Simulation summary

InAlS2 (R-3m, no. 166) by DFT-PBEsol -> average DOS within approximately ±0.2 eV of the Fermi level 0.096 states/eV per atom, G_Hill 25.97 GPa, modulus of elasticity (Hill average) 68.56 GPa, elastic modulus C11 118.9 GPa, elastic modulus C12 37.18 GPa, elastic modulus C13 34.39 GPa
RuCuAl (Imma, no. 74) by DFT-r2SCAN -> average DOS within approximately ±0.2 eV of the Fermi level 0.555 states/eV per atom, spin polarization near the Fermi level -28.13 %, maximum site-projected spin moment 0.889 μB
TaRu8 (I4/mmm, no. 139), under uniaxial strain of +1% in the [001] direction by MVS -> average DOS within approximately ±0.2 eV of the Fermi level 1.132 states/eV per atom
AgCuAu2Sn2 (Immm), +2% uniaxial strain along [100] by AM05 -> average DOS within approximately ±0.2 eV of the Fermi level 0.339 states/eV per atom, E_strain 0.384 meV per atom, uniaxial stress σ (positive in tension) 0.303 GPa
Co3Ga (Cmcm, no. 63), spin polarisation off by DFT-r2SCAN -> average DOS within approximately ±0.2 eV of the Fermi level 1.879 states/eV per atom, energy difference ΔE relative to the calculation started from ferromagnetic (FM) order 359.8 meV per Co atom
Cu8SnGe (P422, no. 89), under uniaxial strain of +1% in the [110] direction by DFT-r2SCAN -> average DOS within approximately ±0.2 eV of the Fermi level 0.236 states/eV per atom, E_strain 0.408 meV per atom, uniaxial stress σ (positive in tension) 1.117 GPa
InGaAsSb (P4/mmm) by DFT-PBEsol -> average DOS within approximately ±0.2 eV of the Fermi level 0.550 states/eV per atom, mean Fermi velocity ⟨v_F⟩ 8.312 10⁵ m/s
Ba2PtNi3 (R-3m, no. 166), under uniaxial strain of +2% in the [0001] direction by BEEF-vdW -> average DOS within approximately ±0.2 eV of the Fermi level 0.476 states/eV per atom